Computed values

Nb₃B₄ (space group Immm) by DFT (LDA) -> density of states within about 0.2 eV of the Fermi energy 0.304 states/eV per atom
AlBNAs (space group Amm2) by AK13 -> CBM effective mass 0.68 m_e
Li₆S₂Se (space group I4/mmm), (001)-plane biaxial strain: +1.5% by DFT-PBEsol -> total (electronic + ionic) dielectric constant 7.9
Cu₄Ca₄Sb₃As (space group I4mm) by DFT-r2SCAN -> atomic volume 22.1 Å^3/atom
CsCl-type InRh, -3% (001) biaxial strain, out-of-plane dimension fixed by DFT-HSE06 -> density of states within about 0.2 eV of the Fermi energy 0.305 states/eV per atom, average band velocity magnitude at E_F 6.808 10⁵ m/s, energy relative to the unstrained structure 34.02 meV per atom, avg. in-plane stress (+ = tension) -11.95 GPa
IrPtLaGe₂ (space group I4̄m2) by DFT-PBEsol -> min. optical phonon freq. at Γ (imag. as negative) 89.27 cm^-1, ρ_ab (phonon-limited, 300 K) 52.05 μΩ cm, c-axis electron-phonon resistivity at 300 K 28.66 μΩ cm, electron-phonon coupling constant λ 0.460, electron mean free path at 300 K 4.754 nm
NaKO₆At₂ (space group R3) by DFT (LDA) -> atomic volume 15.2 Å^3/atom
Mo3Pb (space group Pm-3n) by DFT-r2SCAN -> heat of formation 0.42 eV atom⁻¹